First-principles data

[HSE06 hybrid DFT] monoclinic ordered LuTa0.5Nb0.5O4 (space group P2, monoclinic) (remark: doubtful: it includes the strain energy of another functional's geometry): LuTaO4–LuNbO4 mixing energy (P2/c endmembers as reference) = 0.615 meV per atom